Crystal	Functional	Share of atoms swapped into the seed layer [%]
Cu/Pd(100) (ε = −2%, T = 365 K, F = 0.5 ML/s)	PBE hop and exchange barriers with kinetic Monte Carlo	0.0
Au/Pd(100) (ε = +2%, T = 360 K, F = 0.2 ML/s)	PBE hop and exchange barriers with kinetic Monte Carlo	0.2